Simulation summary

rock-salt NiO by LDA (remark: not the ground state) → N(E) within ~0.2 eV of EF 0.997 states/eV per atom, average vF 3.982 10⁵ m/s, highest spin moment of any atom 0.000 μB [experiment: ordered moment = 1.8 μB (for Ni, antiferromagnetic)]
CoNiO3 (R-3, rhombohedral), -4.5% equibiaxial strain in (0001) by PBEsol → N(E) within ~0.2 eV of EF 0.443 states/eV per atom, spin polarization near the Fermi level 75.70 %, highest spin moment of any atom 0.715 μB, average in-plane stress (tensile positive) -19.92 GPa
NbW (Pm-3m, cubic) by PBE → N(E) within ~0.2 eV of EF 0.620 states/eV per atom, average vF 7.783 10⁵ m/s
Ir2PdNiSi4 (Pm) by PBE → N(E) within ~0.2 eV of EF 0.261 states/eV per atom